First-principles data

HSE06 on r2SCAN geometries gives a Zn atom (bonded to 3 O; to 4 O without the defect; 2.37 Å from the defect) at an O vacancy (charge +2; the missing O was bonded to 1 Ga and 2 Zn; nearest metals Zn at 2.2 Å, Zn at 2.4 Å, Ga at 2.5 Å, Ga at 2.7 Å and Ga at 2.7 Å) in melt-quenched amorphous InGaZnO$_4$ (quench rate 270 K/ps) (remark: such values missed their lab check; a learned potential made the glass; includes a lasting rearrangement of the glass) a quadrupole coupling C_Q of ⁶⁷Zn of 57.1 MHz.

HSE06 on r2SCAN geometries predicts that a Zn atom (bonded to 4 O; 3.63 Å from the defect) at an O vacancy (charge 0; the missing O was bonded to 1 In, 2 Ga and 1 Zn; nearest metals Ga at 1.7 Å, Ga at 1.7 Å, Zn at 1.8 Å, In at 2.7 Å and Ga at 3.2 Å) in amorphous mixed oxide of indium, gallium and zinc in the atomic proportions 1:3:6 (remark: such values missed their lab check; a learned potential made the glass) has a quadrupole coupling C_Q of ⁶⁷Zn of 34.0 MHz.

LAK on r2SCAN geometries predicts that a Zn atom (bonded to 5 O; 3.73 Å from the defect) at an O vacancy (charge 0; the missing O was bonded to 2 In, 1 Ga and 1 Zn; nearest metals In at 1.5 Å, In at 1.7 Å, Ga at 2.3 Å, Zn at 2.9 Å and Ga at 3.4 Å) in amorphous mixed oxide of indium, gallium and zinc in the atomic proportions 3:1:2 (remark: such values missed their lab check; a learned potential made the glass; includes a lasting rearrangement of the glass) has a quadrupole coupling C_Q of ⁶⁷Zn of 15.1 MHz.

HSE06 on r2SCAN geometries gives a Zn atom (bonded to 4 O at 1.90 to 2.30 Å) in amorphous oxide of Ga and Zn in the atomic ratio 1:5 (defect-free, quenched sample 1) (remark: such values missed their lab check; a learned potential made the glass) a quadrupole coupling C_Q of ⁶⁷Zn of 33.1 MHz.

HSE06 on r2SCAN geometries gives a Zn atom (bonded to 3 O; to 4 O without the defect; 3.30 Å from the defect) at interstitial H (charge -1; as H on metal; nearest metals Ga at 1.5 Å, Ga at 1.8 Å, Ga at 3.0 Å, Ga at 3.1 Å and Ga at 3.2 Å) in amorphous oxide of Ga and Zn in the atomic ratio 5:1 (remark: such values missed their lab check; a learned potential made the glass; usually not the lowest form at this charge) a quadrupole coupling C_Q of ⁶⁷Zn of 43.6 MHz.

r²SCAN gives a Zn atom (bonded to 5 O at 1.92 to 2.33 Å) in amorphous mixed oxide of indium, gallium and zinc in the atomic proportions 1:1:2 (defect-free, quenched sample 3) (remark: such values missed their lab check; a learned potential made the glass) a quadrupole coupling C_Q of ⁶⁷Zn of -36.5 MHz and a field-gradient asymmetry η of 0.69.

HSE06 on r2SCAN geometries predicts that a Zn atom (bonded to 5 O; 2.54 Å from the defect) at an O vacancy holding two H (charge +2; as one H on metal and a hydroxyl; the missing O was bonded to 1 In and 3 Zn; nearest metals Zn at 2.0 Å, Zn at 2.3 Å, Zn at 2.4 Å, In at 2.4 Å and Zn at 3.2 Å) in amorphous oxide of In and Zn in the atomic ratio 1:3 (remark: such values missed their lab check; a learned potential made the glass) has a quadrupole coupling C_Q of ⁶⁷Zn of 9.8 MHz.

r²SCAN gives a Zn atom (bonded to 4 O at 1.90 to 2.03 Å) (the lower in coupling of 2 such) in amorphous In-Ga-Zn oxide (In:Ga:Zn = 1:1:4) (defect-free, quenched sample 3) (remark: such values missed their lab check; a learned potential made the glass; the sign means little, as η is near 1) a quadrupole coupling C_Q of ⁶⁷Zn of -20.0 MHz and a field-gradient asymmetry η of 0.99.

HSE06 on r2SCAN geometries gives a Zn atom (bonded to 4 O; 3.07 Å from the defect) at an O vacancy holding two H (charge +2; as one H on metal and a hydroxyl; the missing O was bonded to 1 In, 1 Ga and 2 Zn; nearest metals Ga at 1.7 Å, Zn at 2.1 Å, Zn at 2.3 Å, In at 2.8 Å and Ga at 3.5 Å) in amorphous mixed oxide of indium, gallium and zinc in the atomic proportions 1:3:2 (remark: such values missed their lab check; a learned potential made the glass) a quadrupole coupling C_Q of ⁶⁷Zn of 33.3 MHz.